DFT results

* Zr3TiPb2O4 (space group Amm2): HSE06 E_f -2.13 eV per atom
* CuInS2 (copper indium sulfide) (space group Pmn21): r2SCAN wavenumber of the lowest-lying optical phonon at the Brillouin zone centre (negative if imaginary) 53.34 1/cm, orientation-averaged phonon thermal conductivity at 300 K 3.536 W/mK, lattice thermal conductivity (κxx + κyy + κzz)/3 at 300 K with one isotope per element 3.544 W/mK; vs experiment: CuInS2 (chalcopyrite, I-42d): thermal conductivity 0.037 W/(cm K)
* Ir2In2B (iridium indium boride) (space group Immm): r2SCAN (remark: without LO-TO splitting) highest Γ-point phonon frequency 612 1/cm
* CuSTeY (space group Cm): r2SCAN (remark: doubtful) low-frequency dielectric constant 15.9
* CaRh2AlSi (calcium rhodium aluminum silicide) (space group I4mm), at 5 GPa: PBEsol+DMFT highest long-lived on-site d-electron moment in the paramagnetic (PM) phase 0.022 μ_B, maximum instantaneous local moment of a d shell 1.106 μ_B, mass enhancement factor 1.031
* NbWSSe3 (space group P3m1), +1.6% biaxial strain in the (0001) plane, other dimensions held: BEEF-vdW mean density of states in a window of roughly ±0.2 eV centred on EF 0.581 states/eV per atom, elastic strain energy 6.214 meV atom⁻¹, half-trace of the in-plane stress tensor (compression negative) 2.889 GPa
* CsKP2O4 (space group C2): PBEsol volume 18.7 Å³ per atom
* Nb2W2MoC5 (niobium tungsten molybdenum carbide) (space group P3m1): WC mean density of states in a window of roughly ±0.2 eV centred on EF 0.436 states/eV per atom
* BaCl2N6Sr (space group Pm): N12 bulk modulus B0 38 GPa
* CaCrF6 (calcium chromium fluoride) (space group R-3m), lattice fixed to that of SrCrF6: PBEsol computed bandgap energy 0.00 eV
* Cl2NbSe2 (space group C2/m): HISS computed minimum direct band gap 2.113 eV
* La2MnO2 (lanthanum manganese oxide) (space group I4/mmm): r2SCAN (remark: not the ground state; doubtful: it relaxed to a cell whose proportions differ from the given one's by over 8%; without LO-TO splitting) highest Γ-point phonon frequency 421 1/cm
* intermetallic Ta3Nb5Pt2 (space group Amm2): r²SCAN+D3(BJ) mean density of states in a window of roughly ±0.4 eV centred on EF 0.988 states/eV per atom, mixing energy relative to Ta4Pt and Nb4Pt in the Fmmm structure 3.470 meV atom⁻¹
* AlIn3La3Mg2Y3 (space group Imm2): MACE-MPA-0 (machine-learned potential) (remark: without LO-TO splitting) highest Γ-point phonon frequency 201 1/cm
* B3 MgSe, +2.4% biaxial (001) strain at constant perpendicular cell length: HSE06 computed bandgap energy 3.38 eV; vs experiment: unstrained MgSe (zincblende, F-43m): band gap 4.0 eV
* C4Si2TaW (space group P3m1): PET-OMAD-S (machine-learned potential) wavenumber of the lowest-lying optical phonon at the Brillouin zone centre (negative if imaginary) 44.13 1/cm